Calculated properties

Formula  Space group  Functional  Result
GeLiRu  I4/mmm, No. 139  r2SCAN  volume 15.8 Å³/atom
MnSnO4  P2/c  r²SCAN+rVV10  energy above competing phases 43 meV/atom
AsRu  Pnma, No. 62  PBE  density 9.45 g/cm³; energy above competing phases 49 meV/atom; cohesive energy 5.10 eV/atom; states at Fermi level 0.71 per eV per atom
Ti2VFeAs2  Immm  r2SCAN  largest atomic moment 2.37 μB; magnetisation 0.00 T; size of the spin polarisation at Fermi level 0.0 %; lead of parallel spins over the best other order -27.2 meV per magnetic atom